compound; symmetry; theory; result
Ga3InPt4Ba2; P-4m2; r²SCAN; "unsigned quadrupole coupling constant (QCC) of In 13.0 MHz; position of the highest-frequency peak in the indium NQR spectrum 2.17 MHz"
Ag2(NH3)4SO4; P-421c; r²SCAN+rVV10; "number of 4d electrons per silver atom in filled states 9.8; DOS-weighted average of E − E_VBM over occupied Ag 4d states -2.70 eV; number of 2p electrons per oxygen atom in filled states 4.9; DOS-weighted average of E − E_VBM over occupied O 2p states -3.86 eV; number of 2p electrons per nitrogen atom in filled states 4.4; DOS-weighted average of E − E_VBM over occupied N 2p states -6.02 eV"